DFT (PBEsol) predicts that YZr2 (R-3m) has an average volume per atom of 25 Å^3/atom.

hybrid DFT (HSE06) gives LaTlSTe (R3m, no. 160) an average volume per atom of 34 Å^3/atom.

MACE-MPA-0 (machine-learned potential) predicts that Pd$_3$CuSn$_2$ (P4/mmm, no. 123) has an average volume per atom of 17 Å^3/atom.

DFT (r2SCAN) predicts that In$_3$Ga$_2$P$_3$Sb$_2$ (R3m, no. 160) has an average volume per atom of 27 Å^3/atom.